Computed values

According to DFT-LDA, the (110) surface of RhCoZnAl (space group F4̄3m) (6.2 Å film) has a net magnetization of 0.1 μ_B/atom. At the v2-sregTM level, a sheet of VPtS4 (space group C2/m) (1 layer) shows a net magnetization of 0.2 μ_B/atom. According to DFT-LDA, the (112̄0) surface of Ru₂RhCoAl₄ (space group R3m) (4.2 Å film) has a net magnetization of 0.2 μ_B/atom. According to GGA-PBEsol, the (110) surface of Ni₂Cu (space group C2/c) (10.7 Å film) has a net magnetization of 0.3 μ_B/atom. According to optPBE-vdW, the (110) surface of brannerite (UTi₂O₆) (13.7 Å film) has a net magnetization of 0.2 μ_B/atom. According to HSE, the (110) surface of TaRuCoGa (space group F-43m) (6.4 Å film) has a net magnetization of 0.2 μ_B/atom. According to HSE, FeCoNi3 (space group Cmcm) has a net magnetization of 1.4 μ_B/atom. At the HSE level, the (100) surface of EuNiGe₃ (space group I4mm) (8.6 Å film) shows a net magnetization of 1.4 μ_B/atom. According to HSE, Mg₂CuAs₂O₈ (space group P1̄) has a net magnetization of 0.1 μ_B/atom. At the GGA-PBEsol level, the (112̄0) surface of CsReF₆ (space group R3̄) (8.0 Å film) shows a net magnetization of 0.2 μ_B/atom. According to PBEsol+SOC, the (001) surface of Sc2TiMnSi2 (space group P-4m2) (7.0 Å film) has a net magnetization of 0.2 μ_B/atom. At the r²SCAN level, the (101̄0) surface of Ti₆CoSe₂ (space group P6̄2m) (17.8 Å film) shows a net magnetization of 0.1 μ_B/atom. According to HSE, SrCaLaFe₃O₉ (space group P3m1) has a net magnetization of 0.9 μ_B/atom. According to TASK, Cr₃FeB₂ (space group Fmm2) (remark: doubtful) has a net magnetization of 0.2 μ_B/atom. At the GGA-PBEsol level, the (010) surface of RuIrCo₃ (space group Imm2) (5.3 Å film) shows a net magnetization of 0.8 μ_B/atom. At the HSE12s level, Fe₂PtPdNi₂ (space group P4/mmm) (remark: doubtful: the run may have ended in a false, metastable or unconverged electronic or spin state) shows a net magnetization of 1.5 μ_B/atom.